When the (0 1 0) hafnium titanate surface (Pc) (15.0 Å thin film) is calculated with DFT (PBEsol) (remark: doubtful: it includes the strain energy of another functional's geometry), the surface energy σ is 1.6 J/m².